Task: estimate the r²SCAN result for Zn/Si co-substituted wurtzite AlN with cation-site fractions of 8.33% Zn and 8.33% Si ((0001)-oriented film at -3% epitaxial strain, biaxial, one Al<sub>40</sub>Zn<sub>4</sub>Si<sub>4</sub>N<sub>48</sub> special quasirandom structure, uniform switching through the hexagonal layered (h-BN-type) phase) (remark: not checked against measurements).
Answer: energy barrier for polarization reversal 685.3 meV per formula unit, energy difference between the reversed and initial states at fixed dopant positions 0.9 meV per formula unit and spontaneous polarization P<sub>s</sub> (half the switched charge along c) 150.6 μC/cm2

Task: estimate the HSE06 on r²SCAN+rVV10 geometries result for (In, W) co-doped anatase TiO<sub>2</sub> (2 In_Ti + 1 W_Ti in 8 f.u.) (lowest in energy of the arrangements tried, cell shape and volume relaxed) (remark: the same calculation in r2SCAN+rVV10 missed its lab check; these methods wrongly put other TiO2 phases below rutile).
Answer: total energy with respect to the rutile phase -23.8 meV per formula unit

Task: estimate the r²SCAN result for an O atom (bonded to 1 In and 2 Ga; 2.87 Å from the defect) at an O vacancy holding one H (charge -1; as H on metal; the missing O was bonded to 2 Ga and 1 Zn; nearest metals Zn at 1.5 Å, Ga at 1.7 Å, Ga at 2.1 Å, In at 3.3 Å and In at 3.8 Å) in amorphous InGaZnO4 of low density (5.24 g/cm³) (remark: such values missed their lab check; a learned potential made the glass; metals trap two of the electrons, and in HSE06 such forms are almost never as stable as charge +1).
Answer: ¹⁷O quadrupole coupling constant (C_Q) 3.32 MHz and η<sub>Q</sub> 0.24

Task: estimate the optB88-vdW//rev-vdW-DF2 result for the reaction MoO2(acac)2* → MoO2(CH3C(O)CC(CH3)O)(acac)* + H* on Mo(110) (acac: acetylacetonate) (remark: the same calculation in rev-vdW-DF2 missed its lab check).
Answer: barrier height from the adsorbed reactant to the transition state 0.68 eV and transition-state energy relative to the gas-phase reactant -5.27 eV

Task: estimate the transition-state theory on optB88-vdW//r²SCAN+rVV10 result for the reaction Ru(tmm)(CO)3 → Ru(tmm)(CO)2* + CO (Ru(tmm)(CO)3 = tricarbonyl(trimethylenemethane)ruthenium) at a full inhibitor layer of acetylacetone (enol) (bound by Hacac + OH* → C5H7O2* + H2O; 3.0 per nm²), less one molecule per cell, on hydroxylated m-ZrO<sub>2</sub>(-111) with 4.5 bridging OH/nm² (surface cell area 1.33 nm², p = 10 Pa) (remark: not checked against measurements; a spectator ligand has slipped on or left its metal; the reference layer relaxed to a lower form; with estimated vibrations).
Answer: log10 of the net rate per site in s⁻¹ at 150 °C, for this reaction in the absence of competing ones -14.8, log10 of the net rate per site in s⁻¹ at 250 °C, for this reaction in the absence of competing ones -12.1 and log10 of the net rate per site in s⁻¹ at 350 °C, for this reaction in the absence of competing ones -10.3

Q: What does r²SCAN + Boltzmann transport with a constant mean free path give for Li<sub>3</sub>Pb in Fm-3m, cubic (r2SCAN lattice parameters and atomic positions) (remark: this method missed its lab check)?
A: The ordinary low-field Hall coefficient R<sub>H</sub> at 295 K (negative for electrons) is 2.46 ×10⁻¹⁰ m³/C.

Q: What does RPBE ΔSCF on r²SCAN+rVV10 geometries give for a surface Co atom (bonded to 7 Si, and to Se of the adsorbate; 0.4 Å below the adsorbate-free surface's top heavy atom) beside intact adsorbed H2Se on bare CoSi2(111), ending in a Si-Co-Si trilayer (coverage 0.91 per nm²) (remark: its lab check passed, but had no case like this; its calibration, in a metal, may not carry over; at best metastable, as a reacted form is lower)?
A: The Co 2p3/2 core-electron binding energy (CEBE) from E<sub>F</sub> on a scale anchored to one measured line is 778.41 eV.

Q: What does RPBE//rev-vdW-DF2 give for cyclo-CH(CH<sub>2</sub>CH<sub>3</sub>)CH<sub>2</sub>CH<sub>2</sub>CH<sub>2</sub>CH<sub>2</sub> adsorbed on Ru(0001) (remark: the same calculation in rev-vdW-DF2 missed its lab check)?
A: The adsorption energy, with more negative values meaning stronger binding is 0.50 eV and the formation energy w.r.t. CH<sub>4</sub>(g) + H<sub>2</sub>(g) is 6.17 eV.

Task: estimate the rev-vdW-DF2//r²SCAN+rVV10 result for the reaction H* + H* → H2(g) (recombinative desorption) with one atom from each of two neighbouring top atoms that aren't dimerised (GeH-H and GeH-H) on hydrogen-passivated silicon (001) surface with 2×1 periodicity (2.36 nm² surface cell) (remark: not checked against measurements).
Answer: energy change of reaction, final state = separated products -0.15 eV, surface reaction energy excluding product desorption -0.17 eV and desorption energy of the volatile product 0.03 eV

Q: What does HSE06-D3(BJ)//r²SCAN+rVV10 give for the ligand transfer O* + PCl3 → O-PCl2* + Cl*, which hands Cl to a top Hf atom (originally bonded to 5 O) on bare amorphous HfO2 (1.19 nm² cell) (remark: not checked against measurements; one patch of a glass that a learned potential made)?
A: The energy of the product relative to the separated reactants is -3.13 eV and the product energy relative to the isolated reactants, at the most favourable site found is -3.72 eV.

Task: estimate the rev-vdW-DF2 result for SiF3I adsorbed on Ni/Si-terminated NiSi(111).
Answer: zero-point energy change on adsorption (ΔZPE) 0.02 eV, net atoms-in-molecules (AIM) charge of the adsorbate 0.00 e, ΔΦ upon adsorption (1 adsorbate per 1.16 nm²) -0.07 eV and highest harmonic vibrational frequency of the adsorbate 949 cm^-1

Task: estimate the r²SCAN result for an In atom (bonded to 6 O at 2.04 to 2.30 Å) in a-In–Ga–Zn–O with cation ratio In:Ga:Zn = 5:1:3 (sample 2, generated by quenching, no defect introduced) (remark: such values missed their lab check, which had only other elements; a learned potential made the glass).
Answer: ¹¹⁵In quadrupolar coupling constant C_Q -209 MHz and η<sub>Q</sub> 0.42

Task: estimate the transition-state theory with Eckart tunneling on ωB97M-V//ωB97X-D3(BJ) result for the gas-phase reaction SiCl(CH3)3 + Si(OH)(CH3)(OSiH3)2 → Si(CH3)(OSiH3)2(OSi(CH3)3) + HCl (second reactant: a molecular model of a silanol beside a methyl; surface modeled: a low-k organosilicate) (remark: not checked against measurements).
Answer: log₁₀ reaction probability per collision (100 °C, high-pressure limit) -21.0, log₁₀ reaction probability per collision (200 °C, high-pressure limit) -18.1, log₁₀ reaction probability per collision (300 °C, high-pressure limit) -16.3 and log₁₀ reaction probability per collision (400 °C, high-pressure limit) -14.9

Task: estimate the r²SCAN result for SiO<sub>2</sub> in P3<sub>1</sub>21, trigonal (α-quartz phase, (0001) biaxial tension with equal in-plane strains, zero out-of-plane normal stress).
Answer: average in-plane true stress at 26% biaxial strain 34.5 GPa, average in-plane true stress at 28% biaxial strain 38.6 GPa, average in-plane true stress at 30% biaxial strain 42.8 GPa and average in-plane true stress at 32% biaxial strain 46.8 GPa

Q: What does ωB97X-D3(BJ) give for the gas-phase silylation Ti(N(CH3)2)3Cp + Si2H6 → Ti(N(CH3)2)2(SiH3)Cp + SiH3N(CH3)2?
A: The internuclear separation of the reacting Ti–N bond in the first reactant is 1.91 Å, the Mayer's bond order for the reacting titanium-nitrogen bond in the first-listed reactant is 1.00, the Hirshfeld partial charge on the Ti atom of the first reactant is 0.44 e, the Si-Si bond length (reacting bond, second reactant) is 2.33 Å, the Mayer bond order for the Si-Si bond of the second reactant that undergoes reaction is 0.95 and the reaction-site Si charge in the second reactant from Hirshfeld population analysis is 0.2 e.

Q: What does RPBE//r²SCAN+rVV10 give for the reaction Zr(NMe2)2* + 2 F* → Zr vacancy + ZrF2(NMe2)2(g) at a top Zr atom (originally bonded to already come out onto the surface, 6.4 Å from its site, and has 6 F) on fluorinated monoclinic ZrO2(-111), with 18.0 F per nm² (in a rebuilt form of the surface, 1.33 nm² cell) (remark: not checked against measurements; includes a rearrangement of the surface; the surface has many rebuilt forms, and lower ones may exist; the surface is metastable, as it has a lower form)?
A: The ΔE<sub>des</sub> of the etch product is 0.30 eV.

Q: What does r²SCAN-D4//ωB97X-D3(BJ) give for gaseous Ga(NH3) (name: amminegallium) (remark: not checked against measurements)?
A: The vertical ionization potential is 5.12 eV, the IP_ad is 5.11 eV, the adiabatic EA (anion relaxes to weakly associated fragments) is 0.22 eV and the E(neutral) − E(anion) at the optimised anion geometry (weakly bound fragments) is 0.59 eV.

Q: What does ωB97M-V/C-PCM//B3LYP-D4 give for the aqueous oxidation of the In-As bond of InCl2(H2O)-AsH2 (a cluster model of InAs) by Br2 (3 further explicit waters, etchant at 1 mol/L, one-step oxidation) (remark: this method missed its lab check; rough, as its top isn't a saddle; the metal has fewer neighbors than in many solids, so may react far more easily than its film; the metal may hold too few waters; ωB97M-V's barriers on metals are below measured ones)?
A: The activation free energy at 25 °C (largest rise from the reactants or any earlier minimum) is 17.4 kJ mol⁻¹ and the log10 of the Eyring rate constant per bond (s⁻¹) at 25 °C and 1 M etchant is 9.8.

Q: What does r²SCAN give for an extra Sr atom in amorphous InGaZnO4 (charge +2, Fermi level at mid-gap, mean over cells' lowest sites) (remark: not checked against measurements; a learned potential made the glass)?
A: The dissolution energy relative to bulk Sr is -5.79 eV and the solution energy relative to a free strontium atom is -7.62 eV.

Q: What does PBEsol give for the [1-10] step on the (110) surface of W in Im-3m, cubic (non-reconstructed, one atomic layer in height) (remark: the same calculation in r2SCAN+rVV10 missed its lab check)?
A: The step energy ratio β/β_[1-11] (per unit length) is 1.14 and the formation energy per unit step length extrapolated to the non-interacting step limit from terrace widths between 4.7 and 14.2 Å is 236.4 meV/Å.

Q: What does harmonic transition-state theory on r²SCAN+rVV10//rev-vdW-DF2 give for the reaction CH2NH* → CHNH* + H* on Ir(111) (remark: the same calculation in rev-vdW-DF2 missed its lab check on barriers; the saddle has no imaginary mode on a rigid slab)?
A: The log10 of the forward rate constant in s⁻¹ at 200 °C is 7.3, the log10 of the forward rate constant in s⁻¹ at 300 °C is 8.4, the log10 of the forward rate constant in s⁻¹ at 400 °C is 9.2, the log10 of the backward rate constant in site⁻¹ s⁻¹ at 300 °C and unit coverages is 4.4 and the log₁₀ of the surface reaction probability per collision from the gas phase at 300 °C is 0.0.

Q: What does LAK + defect scattering theory give for interstitial nitrogen in W<sub>5</sub>Si<sub>3</sub> in I4/mcm, tetragonal (remark: not checked against measurements; spin-orbit coupling would change it)?
A: The isotropic average of the dilute-limit defect resistivity per at.% is 43.1 μΩ cm per at.%.

Q: What does RPBE//r²SCAN+rVV10 give for the reaction MoO2Cl* → MoO2* + Cl* (further dissociation; following MoO2Cl2 → MoO2Cl* + Cl*; the grafted Mo is bonded to three Pt of the surface) on bare Pt(111) (1.07 nm² cell) (remark: not checked against measurements; its electronic state is in doubt)?
A: The reaction energy is 0.67 eV and the ΔE to the best-site product found is 0.69 eV.

Task: estimate the PBEsol + Boltzmann transport with electron-phonon scattering result for Hg<sub>3</sub>Tl in Pm-3m, cubic (remark: the same calculation in r2SCAN missed its lab check on Hall coefficients for a constant mean free path).
Answer: ordinary low-field Hall coefficient R<sub>H</sub> at 295 K (negative for electrons) -3.80 ×10⁻¹⁰ m³/C and lattice-scattering-limited Hall mobility at 295 K 18 cm²/Vs